DFT results

Compound  Symmetry  Functional  Directionally averaged hole effective mass (harmonic mean) [m0]  Hill shear modulus [GPa]  VRH-averaged elastic modulus E [GPa]  Stiffness matrix element C11 [GPa]  Stiffness matrix element C12 [GPa]
LuNiP  F-43m  r2SCAN  0.213  54.74  143.7  217.9  82.76